| Crystal | Space group | Method | Result |
|---|---|---|---|
| Cs₂Sr₈S₉ | R-3m | r2SCAN | calculated density 3.64 g/cc; energy above the convex hull of competing phases 51 meV per atom; cohesive energy per atom 4.45 eV per atom |
| Co5O8 | Cmc21 | r2SCAN+U | calculated density 5.80 g/cc; energy above the convex hull of competing phases 94 meV per atom |
| CaLu₂Ag₂S₅ | C2/m | r2SCAN | calculated density 6.02 g/cc; energy above the convex hull of competing phases 37 meV per atom; cohesive energy per atom 4.79 eV per atom |
| Sc2ThS4 | P2/m | r2SCAN | calculated density 4.77 g/cc; energy above the convex hull of competing phases 52 meV per atom; cohesive energy per atom 5.86 eV per atom; N(EF) 0.40 per eV per atom |
| CsPd₂P₂ | Cmcm | r2SCAN+rVV10 | calculated density 5.57 g/cc; energy above the convex hull of competing phases -7 meV per atom; cohesive energy per atom 3.95 eV per atom; N(EF) 0.28 per eV per atom |
| Mo2Ni7Zn | C2/m | PBE | calculated density 9.21 g/cc; energy above the convex hull of competing phases 62 meV per atom; cohesive energy per atom 4.77 eV per atom; N(EF) 0.76 per eV per atom |
| Sr₂SiO₃(CO₃) | P2₁ | r2SCAN | calculated density 3.75 g/cc; energy above the convex hull of competing phases 52 meV per atom; cohesive energy per atom 6.11 eV per atom |
| Ag4Ta3SbO12 | R-3 | r2SCAN | calculated density 8.86 g/cc; energy above the convex hull of competing phases 15 meV per atom; cohesive energy per atom 5.55 eV per atom |
| KLaF4 | R-3m | vdW-DF3-opt2 | calculated density 3.97 g/cc; energy above the convex hull of competing phases 45 meV per atom |
| YNb₂Mo₂Fe₈ | P6/mmm | r2SCAN | calculated density 8.10 g/cc; cohesive energy per atom 5.02 eV per atom; N(EF) 0.812 per eV per atom |
| WSBr | F-43m | r2SCAN+rVV10 | calculated density 7.99 g/cc; energy above the convex hull of competing phases 22 meV per atom; cohesive energy per atom 5.03 eV per atom |
| Gd2Au2Cd | P4/mbm | r2SCAN | calculated density 11.37 g/cc; energy above the convex hull of competing phases 2 meV per atom; cohesive energy per atom 3.96 eV per atom; N(EF) 0.66 per eV per atom |